Calculated properties

AlF3 bulk (R-3c), etch reaction AlF3(s) + 2 CH4(g) → AlF(CH3)2(g) + 2 HF(g) | r²SCAN+rVV10 | ΔE_rxn per atom removed (overall reaction): 7.23 eV
F-covered monoclinic HfO2(-111), 18.3 F atoms/nm², reaction Hf* + 4 F* + TMEDA(g) → Hf vacancy + HfF4(TMEDA)(g) (TMEDA = tetramethylethylenediamine) at a top Hf atom (originally bonded to already come out onto the surface, 6.3 Å from its site, and has 6 F), reconstructed surface, 1.31 nm² cell | ωB97M-V//r²SCAN+rVV10 (remark: not checked against measurements; the surface has many rebuilt forms, and lower ones may exist; the surface is metastable, as it has a lower form) | ΔE_rxn per atom removed (overall reaction): 0.75 eV